{"compound": "Zr₂I₃Cl₃", "space_group": "Amm2", "method": "r2SCAN+rVV10", "electron mass parallel to the b-axis [m_e]": 1.1, "electron mass parallel to the c-axis [m_e]": 2.7, "electron effective mass along a [m_e]": 7.0}
{"compound": "Ta₈O₁₃(SO₄)₈", "space_group": "R3̄", "method": "DFT-r2SCAN", "electron eff. mass (ab plane) [m_e]": 11, "electron mass parallel to the c-axis [m_e]": 5.0}
{"compound": "Cs₃Ag₂PuCl₈", "space_group": "C2/m", "method": "r2SCAN+rVV10", "electron mass parallel to the b-axis [m_e]": 12, "effective electron mass at 15° to the [101] direction [m_e]": 44}
{"compound": "Ce3As2N2", "space_group": "C2/m", "method": "DFT-r2SCAN", "electron mass parallel to the b-axis [m_e]": 8.2, "effective mass of electrons at an angle of 8° to the crystallographic c axis [m_e]": 9.9}
{"compound": "Li3Cr3TiO8", "space_group": "R-3m", "method": "r2SCAN+U", "electron eff. mass (ab plane) [m_e]": 2.8, "electron mass parallel to the c-axis [m_e]": 9.8}
{"compound": "Na₂DyIO₆", "space_group": "P2₁/c", "method": "DFT-r2SCAN", "electron m* at 2° relative to the a–b plane normal [m_e]": 0.65, "electron mass parallel to the b-axis [m_e]": 0.69, "effective mass of electrons at an angle of 2° to the crystallographic a axis [m_e]": 0.76}
{"compound": "phosphorus", "space_group": "C2/m", "method": "r2SCAN+rVV10", "electron m* at 33° relative to the a–b plane normal [m_e]": 0.38, "electron mass parallel to the b-axis [m_e]": 0.56, "effective mass of electrons at an angle of 33° to the crystallographic a axis [m_e]": 2.3, "experiment": "P (black phosphorus, Cmce): electron mass 0.103 m_e (single crystal, cyclotron mass, field perpendicular to bc plane, 1.3-3.2 meV, cyclotron resonance)"}
{"compound": "CsNCl", "space_group": "P2₁/c", "method": "r2SCAN+rVV10", "electron mass parallel to the c-axis [m_e]": 6.1, "electron mass parallel to the b-axis [m_e]": 23}
{"compound": "Cu(NH₃)₂CO₃", "space_group": "P2₁/c", "method": "r2SCAN+rVV10", "electron mass parallel to the b-axis [m_e]": 30}
{"compound": "CaMn₂O₄", "space_group": "Fddd", "method": "r2SCAN+U", "electron effective mass along a [m_e]": 0.67, "electron mass parallel to the b-axis [m_e]": 1.1, "electron mass parallel to the c-axis [m_e]": 8.9}
{"compound": "CaYO(BO3)", "space_group": "Pnma", "method": "DFT-r2SCAN", "electron mass parallel to the b-axis [m_e]": 0.42, "electron mass parallel to the c-axis [m_e]": 0.75, "electron effective mass along a [m_e]": 0.87}
{"compound": "MgTa₂Rh₃Sb₃", "space_group": "Cc", "method": "DFT-r2SCAN", "effective electron mass at 5° to the [101̄] direction [m_e]": 1.0, "electron mass transverse to that direction [m_e]": 0.73}
{"compound": "Na4NiRuO6", "space_group": "C2", "method": "r2SCAN+U", "electron m* at 9° relative to the a–b plane normal [m_e]": 9.1, "electron mass parallel to the b-axis [m_e]": 13}
{"compound": "KPrSiS₄", "space_group": "P2₁", "method": "r2SCAN+rVV10", "electron mass parallel to the b-axis [m_e]": 0.78, "effective mass of electrons at an angle of 15° to the crystallographic a axis [m_e]": 1.2, "electron m* at 15° relative to the a–b plane normal [m_e]": 3.9}
{"compound": "In₂VBr₅", "space_group": "Fmm2", "method": "r2SCAN+U+rVV10", "electron effective mass along a [m_e]": 21, "electron mass parallel to the c-axis [m_e]": 49}
{"compound": "Mg₄CdS₅", "space_group": "P3m1", "method": "DFT-r2SCAN", "electron eff. mass (ab plane) [m_e]": 0.27, "electron mass parallel to the c-axis [m_e]": 12}
{"compound": "Mg₂VN₃", "space_group": "Cmc2₁", "method": "DFT-r2SCAN", "electron mass parallel to the c-axis [m_e]": 0.74, "electron mass parallel to the b-axis [m_e]": 2.5, "electron effective mass along a [m_e]": 3.1}
{"compound": "Mn3O4", "space_group": "Pbcm", "method": "r2SCAN+U", "electron mass parallel to the c-axis [m_e]": 0.87, "electron mass parallel to the b-axis [m_e]": 4.9, "electron effective mass along a [m_e]": 7.3}
{"compound": "C₇H₇ClN₄", "space_group": "P2₁/c", "method": "r2SCAN+rVV10", "effective electron mass at 5° to the [101̄] direction [m_e]": 4.9, "effective electron mass at 13° to the [101] direction [m_e]": 10, "electron mass parallel to the b-axis [m_e]": 11}
{"compound": "LiMgBrCl₂", "space_group": "P2₁/m", "method": "r2SCAN+rVV10", "electron mass parallel to the b-axis [m_e]": 0.32, "effective mass of electrons at an angle of 6° to the crystallographic c axis [m_e]": 0.42, "effective mass of conduction electrons along a direction inclined 6° to the reciprocal lattice vector a* [m_e]": 0.45}
{"compound": "RbNaMgO₂", "space_group": "C2/c", "method": "DFT-r2SCAN", "effective mass of electrons at an angle of 7° to the crystallographic a axis [m_e]": 0.35, "electron m* at 7° relative to the a–b plane normal [m_e]": 0.38, "electron mass parallel to the b-axis [m_e]": 0.40}
{"compound": "Ba₄BiTe₂Br", "space_group": "I4/mmm", "method": "r2SCAN+rVV10", "electron eff. mass (ab plane) [m_e]": 0.37, "electron mass parallel to the c-axis [m_e]": 0.36}
{"compound": "C₃₂H₂₆O₂", "space_group": "P1̄", "method": "r2SCAN+rVV10", "effective mass of electrons at an angle of 12° to the crystallographic a axis [m_e]": 2.5, "effective mass of electrons at an angle of 4° to the crystallographic c axis [m_e]": 10, "electron effective mass m* along a direction tilted 3° from the reciprocal axis b* [m_e]": 42}
{"compound": "Zn₃PAt₃", "space_group": "Pm", "method": "r2SCAN+rVV10", "electron m* at 20° relative to the a–b plane normal [m_e]": 0.13, "electron mass transverse to that direction [m_e]": 0.14}